DFT results

- pristine tantalum (110) substrate, surface Ta atom (bonded to 2 H and 10 Ta, and to S of the adsorbate; 0.1 Å above the adsorbate-free surface's top heavy atom) beside reacted H2S (split into S (on Ta) and 2 × H (on Ta)), coverage = 0.81/nm2: PBEsol ΔSCF on r²SCAN+rVV10 geometries (remark: other products may be lower) Ta 4f7/2 binding energy (referenced to the Fermi level, calibrated to one measured line) 22.28 eV, ΔE_B(Ta 4f7/2) relative to the substrate line 0.71 eV